Computed values

ordered MoSSe0.5Te0.5, two-dimensional structure, in-plane εxx = εyy = +0.8%; DFT (LDA) (remark: doubtful); E_vac − E_CBM 4.5 eV
MgCl2, two-dimensional structure, in-plane εxx = εyy = +1%; DFT (LDA); E_vac − E_CBM 2.4 eV
AlSe, sheet, +2% biaxial strain in its plane; DFT (LDA); E_vac − E_CBM 4.1 eV
InGa2TeSe2, sheet; HSE06@PBE (remark: doubtful); E_vac − E_CBM 3.7 eV